compound	symmetry	functional	result
Ba2 F9 K1 Ni2	R3m	r2SCAN+U	volume 14.2 Å³/atom
Cl5 Li1 Na1 Pu1	C2/c	r2SCAN+rVV10	energy above hull 78 meV/atom; cohesive energy 3.87 eV/atom; density 3.47 g/cm³; formation energy with spin-orbit coupling -2.234 eV/atom